Formula  Space group  System  Theory  Highest PBEsol+U+V on-site magnetic moment [μB]
Cs4Li3Fe2Cr3O16  P3, #143  element: Fe  PBEsol+U+V (U and V by linear response)  3.54
spinel zinc iron oxide  Fd-3m, #227  element: Fe  PBEsol+U+V (U and V by linear response)  3.95